formula	space group	case	method	result	expt.
orthorhombic La$_{2}$AuAgAl$_{6}$	Cmm2	Cd on the Al site (next to 1 Ag and 4 Al), 1 out of 18	PBEsol	unit-cell parameter a 6.145 Å; lattice parameter b 6.150 Å; lattice constant c 10.96 Å; average nearest-neighbor distance at the 5-coordinate dopant site 2.722 Å; relative change in volume per atom 0.924 %	-
orthorhombic CsPbBr$_{3}$	-	-	PBE	unit-cell parameter a 10.11 Å; lattice parameter b 4.654 Å; lattice constant c 17.17 Å; density ρ 4.768 g/cm^3; nearest-neighbor distance averaged over all atoms 3.149 Å; minimum atomic pair distance r$_{min}$ 2.897 Å	a = 5.874 Å (perovskite, on the paper's own axes), density 4.87 g/cm³ (orthorhombic, 300 K)
cubic Fe$_{7}$Ni	Im-3m	Au on the Ni site, 1 out of 4	PBE	unit-cell parameter a 5.748 Å; average nearest-neighbor distance at the 8-coordinate dopant site 2.573 Å; relative change in volume per atom 2.379 %	-
monoclinic Ga$_{3}$Al$_{4}$As$_{7}$	Cm	Sn on the Ga site (site 2 of 3), 1 out of 9	PBE	unit-cell parameter a 7.095 Å; lattice parameter b 4.102 Å; lattice constant c 23.39 Å; average nearest-neighbor distance at the 4-coordinate dopant site 2.670 Å; relative change in volume per atom 1.924 %	-
Ag	-	-	PBEsol	unit-cell parameter a 4.051 Å; density ρ 10.78 g/cm^3; nearest-neighbor distance averaged over all atoms 2.864 Å; minimum atomic pair distance r$_{min}$ 2.864 Å	a = 4.08 Å (cubic, 300 K), density 10.49 g/cm³ (cubic)
rock-salt ZrC	Fm-3m	-	PBEsol	unit-cell parameter a 4.669 Å; density ρ 6.739 g/cm^3; nearest-neighbor distance averaged over all atoms 2.334 Å; average distance from C to its 6 nearest neighbors 2.334 Å	a = 4.689 Å (NaCl type), density 6.46 g/cm³ (fcc)
monoclinic YSc$_{4}$N$_{5}$	C2/m	-	PBE	unit-cell parameter a 10.78 Å; lattice parameter b 3.249 Å; lattice constant c 7.972 Å; density ρ 4.630 g/cm^3; nearest-neighbor distance averaged over all atoms 2.236 Å; β (conventional cell) 119.5 degrees	-
hexagonal GeSb4Te7	P-3m1	Bi substituting for Sb (site 1 of 2), 1 in 16	r2SCAN+rVV10	unit-cell parameter a 4.279 Å; lattice constant c 24.18 Å; average nearest-neighbor distance at the 6-coordinate dopant site 3.135 Å; relative change in volume per atom 0.341 %	-
trigonal Cd$_{2}$SSe	P3m1	-	r2SCAN	unit-cell parameter a 4.254 Å; lattice constant c 13.87 Å	-
HfC	P63/mmc	-	PBE	unit-cell parameter a 3.850 Å; lattice constant c 4.633 Å; density ρ 10.64 g/cm^3; nearest-neighbor distance averaged over all atoms 2.223 Å; minimum atomic pair distance r$_{min}$ 2.223 Å	HfC (cubic, Fm-3m): density 12.7 g/cm³
trigonal PtSSe	P3m1	Bi on the Se site (site 2 of 5), with 20% bismuth	PBE+D3(BJ)	unit-cell parameter a 3.688 Å; lattice constant c 24.05 Å; average nearest-neighbor distance at the 3-coordinate dopant site 2.758 Å; relative change in volume per atom 2.489 %	-
In3Al2GaP3As3	Cm	-	PBEsol	unit-cell parameter a 7.078 Å; lattice parameter b 12.26 Å; lattice constant c 7.065 Å; density ρ 4.516 g/cm^3; nearest-neighbor distance averaged over all atoms 2.428 Å; β (conventional cell) 109.5 degrees	-